{"formula": "MoVS4", "sg": "P-6m2", "xc": "PBEsol", "remark": "doubtful: it includes the strain energy of another functional's geometry", "formation energy [eV/atom]": -0.99}
{"formula": "K4Pd3AuPb4", "sg": "C222", "xc": "SevenNet-0 (machine-learned potential)", "formation energy [eV/atom]": -0.22}
{"formula": "Sn4Ge3C", "sg": "P-43m", "xc": "LDA", "formation energy [eV/atom]": 0.37}
{"formula": "NaSbF4", "sg": "R-3m", "xc": "PET-MAD-S 1.6 (machine-learned potential)", "formation energy [eV/atom]": -2.57}
{"formula": "6H-SiC", "case": "initialized in form 2 of P63mc", "xc": "r²SCAN+D3(BJ)", "remark": "doubtful: it includes the strain energy of another functional's geometry", "formation energy [eV/atom]": -0.38, "measured": "formation enthalpy = -65.2 kJ/mol (6H, 298 K)"}
{"formula": "Cu4C2N3F3", "sg": "P-62m", "xc": "PET-MAD-S 1.6 (machine-learned potential)", "remark": "doubtful: it includes the strain energy of another functional's geometry", "formation energy [eV/atom]": 0.26}
{"formula": "Ba2AlTaO6", "sg": "Fm-3m", "xc": "PBE", "formation energy [eV/atom]": -2.99}
{"formula": "In2GaP2As", "sg": "P3m1", "xc": "PBEsol", "formation energy [eV/atom]": -0.22}
{"formula": "Ca2GaTaO6", "sg": "I4/m", "xc": "SevenNet-l3i5+D3(BJ) (machine-learned potential)", "formation energy [eV/atom]": -2.83}
{"formula": "ScInAl2O6", "sg": "P-3m1", "xc": "MACE-MPA-0 (machine-learned potential)", "formation energy [eV/atom]": -2.91}
{"formula": "Al2SeS", "sg": "R3m", "xc": "r²SCAN+D3(BJ)", "remark": "doubtful: it includes the strain energy of another functional's geometry", "formation energy [eV/atom]": -0.93}
{"formula": "ZrGeO4", "sg": "I-4m2", "xc": "LDA", "formation energy [eV/atom]": -2.79}
{"formula": "Ca2TiPtO6", "sg": "C2/m", "xc": "PBE", "remark": "doubtful: it includes the strain energy of another functional's geometry", "formation energy [eV/atom]": -2.30}
{"formula": "Ga7AlN6Sb2", "sg": "Pm", "xc": "MACE-MPA-0 (machine-learned potential)", "formation energy [eV/atom]": -0.19}
{"formula": "LaY2TiO6", "sg": "P3m1", "xc": "MACE-MPA-0 (machine-learned potential)", "formation energy [eV/atom]": -3.33}
{"formula": "ZrWGe2", "sg": "Pmmn", "xc": "PBE", "remark": "doubtful: it includes the strain energy of another functional's geometry", "formation energy [eV/atom]": -0.04}
{"formula": "CsRbGa6", "sg": "Cm", "xc": "r2SCAN", "remark": "doubtful: it includes the strain energy of another functional's geometry", "formation energy [eV/atom]": -0.23}
{"formula": "Cu3Au3Sn2", "sg": "P-6m2", "xc": "PBEsol", "formation energy [eV/atom]": -0.02}
{"formula": "Ru3Pt2", "sg": "P-3m1", "xc": "PBEsol", "remark": "doubtful: it includes the strain energy of another functional's geometry", "formation energy [eV/atom]": 0.76}
{"formula": "SnZr5N8", "sg": "F-43m", "xc": "PET-OMat-S (machine-learned potential)", "formation energy [eV/atom]": -1.31}
{"formula": "Hg4SeSTe2", "sg": "P4/mmm", "xc": "PBE", "remark": "doubtful: it includes the strain energy of another functional's geometry", "formation energy [eV/atom]": -0.01}
{"formula": "SnZnO2", "sg": "P4mm", "xc": "r2SCAN", "remark": "doubtful: it includes the strain energy of another functional's geometry", "formation energy [eV/atom]": -1.30}
{"formula": "Pt3S2Se4", "sg": "C2/m", "xc": "PBE+D3(BJ)", "formation energy [eV/atom]": -0.40}
{"formula": "Pt3Zn3In2", "sg": "Pmm2", "xc": "PBEsol", "formation energy [eV/atom]": -0.34}
{"formula": "HfGeO4", "sg": "P-4m2", "xc": "r2SCAN", "remark": "doubtful: it includes the strain energy of another functional's geometry", "formation energy [eV/atom]": -2.59}
{"formula": "MgY4ScRh2", "sg": "R-3m", "xc": "SevenNet-l3i5 (machine-learned potential)", "formation energy [eV/atom]": -0.31}
{"formula": "In5P2As3", "sg": "C2", "xc": "vdW-DF-cx", "formation energy [eV/atom]": -0.16}
{"formula": "InGaS2", "sg": "R3m", "xc": "PBE+D3(BJ)", "formation energy [eV/atom]": -0.62}
{"formula": "Sn3Si5", "sg": "P3m1", "xc": "PET-OMat-S (machine-learned potential)", "formation energy [eV/atom]": 0.20}
{"formula": "Ba6GeSnO2", "sg": "P4/mmm", "xc": "LDA", "formation energy [eV/atom]": -1.51}
{"formula": "Cs2Ge2Cl3Br3", "sg": "P-4m2", "xc": "PBEsol", "remark": "doubtful: it includes the strain energy of another functional's geometry", "formation energy [eV/atom]": -1.30}
{"formula": "Sn4SSeTe2", "sg": "C2/m", "xc": "LDA", "formation energy [eV/atom]": -0.36}